Simulation summary

crystal & space group & system & functional & remark & result \\
\hline
monoclinic BaCrO$_4$Sr & P2$_1$/m & - & HISS & doubtful & directionally averaged hole effective mass (harmonic mean) 7.596 m_e \\
(10$\bar{1}$0)-oriented hexagonal NiP$_2$Zr$_2$ surface & P6$_3$/mmc & 6.5 Å thick film & PBEsol & doubtful & N(E) within ~0.2 eV of E$_F$ 0.457 states/eV per atom \\